Calculated properties

[r2SCAN+U] trigonal LiInMo₃O₈ (P3m1): net magnetization = 0.00 μB per atom
[DFT (r2SCAN)] NaY5S8 (I-4): net magnetization = 0.00 μB per atom
[DFT (PBEsol)] cubic LaScNi₄ (F-43m): net magnetization = 0.00 μB per atom
[DFT (r2SCAN)] hexagonal SrEuSe₂ (P6₃mc): net magnetization = 1.75 μB per atom
[DFT (PBE)] Na2LiAlF6 (Fm-3m): net magnetization = 0.00 μB per atom
[DFT (r2SCAN)] ilmenite-type MnSnO3 (R-3): net magnetization = 0.00 μB per atom
[HSEsol] Rb2AgGaBr6 (Fm-3m): net magnetization = 0.00 μB per atom
[DFT (r2SCAN)] cubic RuBe (Pm-3m): net magnetization = 0.00 μB per atom
[r2SCAN+U] rhombohedral KBiCrOsO₆ (R3): net magnetization = 0.00 μB per atom
[DFT (r2SCAN)] monoclinic Ca₂P₂S₆ (P2₁/c): net magnetization = 0.00 μB per atom
[DFT (r2SCAN)] rhombohedral Gd₂Re₂Be₁₅ (R-3m): net magnetization = 0.00 μB per atom
[DFT (r2SCAN)] trigonal Co₂Cu (P-3m1) (remark: the magnetic order is undecided): net magnetization = 0.00 μB per atom